DFT results

## MoVTaS$_6$ in P3m1
r2SCAN+D3(BJ) results
remark: doubtful
formation energy: -1.14 eV per atom

## Hg3AsClI2 in No. 6
LDA results
formation energy: -0.52 eV per atom